Simulation summary

formula & space group & system & method & remark & result \\
\hline
amorphous In-Ga-Zn oxide (In:Ga:Zn = 1:1:2) & - & In atom (neighbours O at 2.04, 2.09, 2.12, 2.16 and 2.17 Å; nearest metal Zn at 3.00 Å; 3.94 Å from the defect) at an O vacancy holding one H (charge 0; as H on metal; the missing O was bonded to 3 In and 1 Zn; nearest metals Zn at 1.9 Å, In at 2.0 Å, In at 2.3 Å, In at 2.6 Å and Zn at 3.7 Å) & LAK on r2SCAN geometries & a learned potential made the glass; it may ionize in a larger cell; this form is never the stable one in HSE06 & net s spin on the atom (in its PAW sphere) 0.006 electrons; net p spin on the atom (in its PAW sphere) 0.005 electrons; net d spin on the atom (in its PAW sphere) 0.001 electrons \\
first TS of aqueous HCl-mediated Ta-N bond cleavage in the oxidised Ta nitride surface model cluster TaO(OH)₂-NHTaO(OH)₂ & - & 3 further explicit waters, etchant at 1 mol/L, its parts already together, a path on which the metal first binds the new group; at this point: Ta-Cl forms & ωB97M-V/SMD//B3LYP-D4 & - & Ta-N Wiberg bond order (bond to the leaving group) 0.60; intrinsic atomic orbital charge on the central Ta 1.89 e; intrinsic atomic orbital charge on the leaving N -0.95 e; Ta-Cl Wiberg bond order (forming bond) 0.13 \\
surface reaction CH₃CH₂OH_ads → CH₃CHOH_ads + H_ads on Ir(111) with 7.8 × 10¹⁴ cm⁻² of preadsorbed Cl & - & surface cell area 1.03 nm² & harmonic transition-state theory on RPBE//rev-vdW-DF2 & the search may have missed a lower arrangement of the layer; the barrier may be too low, as DFT didn't follow the whole path & log10 of the backward rate constant in s⁻¹ (300 °C, per site at unit coverages) 13.1; log10 of the reaction probability per collision from the gas (300 °C, if the layer doesn't block it) -19.8 \\
B-site-doped BP (F-43m) with 6.7×10²⁰ Be atoms per cm³ (1.56% of that sublattice) & - & regularly spaced neutral dopants, constrained to the pristine r2SCAN cell, no SO coupling & DFT-r2SCAN & not checked against measurements & number of free holes per dopant 1 \\
rhombohedral indium monoselenide & - & Bi dopant on a Se site (Bi_Se), Wyckoff site 3a, coordination number 3 with In ligands, mean distance 2.65 Å, each chemical potential equal to the energy per atom of the pure element & rev-vdW-DF2 with HSE06 band edges & not checked against measurements & formation energy with Fermi level in mid gap 1.81 eV; most stable charge with Fermi level in mid gap -1 e \\
amorphous SiO₂ slab bearing 4.1 OH per square nanometer of surface & - & band of the rock of CH3 bonded to N (the 3rd highest in wavenumber of 4 such; 2 modes per cell) at the reacting site after the step O-H* + SiMe2(NMe2)2 → O-SiMe(NMe2)2* + CH4, cell area 1.5 nm² & r2SCAN+rVV10 & such values missed their lab check in r2SCAN+rVV10; one small patch, and a learned potential made the glass; the product may have lower forms & harmonic wavenumber (intensity-weighted mean) 1161 cm-1; harmonic wavenumber with D in place of H 924 cm-1 \\
Rh & Fm-3m & cleavage through a sheet of Sb on Rh sites in the (111) plane, 4.0 Sb per nm² or 1 per 4 primitive cells of the plane, neutral cell, cut between atomic planes 2.19 Å apart & DFT-r2SCAN & this method missed its lab check & change in the relaxed work of separation per Sb atom (its segregation energy from the crystal to the new surface, negative if it embrittles) -1.53 eV; relative change in the relaxed work of separation (from the pure crystal's) -21.6 % \\
a shorted capacitor of tetragonal (P42/nmc) Hf0.5Zr0.5O2 (100) between O-ended RuO2(100) electrodes & - & 8 cation planes thick, ordered alloy, clamped to the polar phase's lattice, pseudocubic indices, fourfold axis in the plane along the polar phase's long axis, rutile RuO2 strained to fit the film, abrupt single-domain model & LDA on r2SCAN+rVV10 geometries & not checked against measurements; an electrode reconstructed; an energy is sensitive to spin; the reference film became distorted at an interface & energy relative to the same capacitor with a polar film -9 meV per formula unit; part of the energy relative to the polar capacitor that comes from the two interfaces and the field -0.64 J/m² \\
reaction Ni(iPr-amd)* → Ni* + iPr-amd* on Ni/Si-terminated NiSi(010) (axes b < a < c) & - & iPr-amd: N,N'-diisopropylacetamidinate & RPBE//rev-vdW-DF2 & may include a sideways shift of the top layer, which this method favours & activation barrier from the adsorbed reactant 1.27 eV \\
bare α-Al2O3(0001) & - & Cl atom (bonded to Al of the surface) of reacted SiMe2Cl2 (split into C2H6ClSi (on O) and Cl (on Al)), coverage 0.73 per nm² & PBEsol ΔSCF on r2SCAN+rVV10 geometries & its lab check passed, but had no case like this; other products may be lower & core-level Cl 2p3/2 binding energy (from the vacuum level of the adsorbate-free surface, calibrated to one measured line) 203.12 eV \\
HCOOH* → HCOO* + H* step on the (10-15) facet of Ru precovered with 0.6 p-cymene per nm² & - & 1.69 nm² cell, cymene: p-cymene & RPBE//rev-vdW-DF2 & the search may have missed a lower arrangement of the layer; any barrier to entering the layer is left out & energy of the transition state relative to the gas-phase reactant 0.22 eV \\
glassy ZnSnO₃ & - & reaction Zn-O + NH3 → Zn-NH2 + H-O of one molecule with one Zn-O bond, for one 2.01 Å bond chosen for a low-energy transition state, attacked Zn bonded to 4 O, leaving O bonded to 2 Sn and 1 Zn at 98° and 132° to that bond & PBE0-D3(BJ) on r2SCAN+rVV10 geometries & barely checked against measurements; a learned potential made the glass; other bonds change too; probably about 0.2 eV too low, to judge by coupled cluster on molecules; the search is unsure in glasses with a metal; the energy may include a settling of the glass; a higher saddle may lie on the way & transition-state energy (relative to the free gas and the empty glass) 0.59 eV \\
amorphous gallium-zinc oxide (5:1 Ga:Zn) & - & Ga atom (bonded to 4 O at 1.82 to 1.88 Å) (the higher in coupling of 2 such), defect-free quenched configuration #3 & r2SCAN with semicore states & such values missed their lab check; a learned potential made the glass & quadrupole coupling C_Q of ⁷¹Ga 18.3 MHz \\
amorphous indium-zinc oxide (1:5 In:Zn) & - & Zn atom (bonded to 5 O; 3.86 Å from the defect) at interstitial H (charge +1; as a hydroxyl; nearest metals Zn at 2.2 Å, Zn at 2.4 Å, Zn at 2.6 Å, Zn at 2.7 Å and In at 2.8 Å) & DFT-r2SCAN & not checked against measurements; a learned potential made the glass; without the cell's charged background, about 0.2 eV higher per unit of positive charge; with the core hole its sign may differ & initial-state Zn 1s binding-energy shift (relative to its element's mean in the defect-free film) -0.14 eV; initial-state Zn 1s binding-energy shift (relative to the same atom without the defect) -0.04 eV \\
cubic In₃AlAs₄ & P-43m, no. 215 & Pt interstitial (Ptᵢ), ordered alloy & DFT-HSE06 & - & distance from the Pt atom to its nearest neighbour, As (charge +1) 2.40 Å; distance from the Pt atom to its nearest neighbour, Al (charge 0) 2.50 Å \\
Y₂O₃(111) (bixbyite, Ia-3, clean surface) & - & etch step PF3(g) → F (on 3 Y) + PF2 (on 1 O and 1 Y) (PF3 breaking its P-F bond), 1.94 nm² surface cell & RPBE//r2SCAN+rVV10 & not checked against measurements; the adsorbed state is a chemically bound adduct; the path starts from an adduct & adsorption energy before reaction (negative if bound) -0.39 eV \\